DFT results

LuN₂V (P6₃/mmc) | r2SCAN | magnetic moment: 0.0 μB per atom
GeHf₂O₈Si (I-4m2) | r2SCAN | ΔH_f: -3.1 eV per atom
Li₂MnNiO₄ (P2/c) | r²SCAN+U | ΔH_f: -1.9 eV per atom
HInSe₄Si (P2), element: Se | r2SCAN | average Se 3d5/2 screening shift: 0.72 eV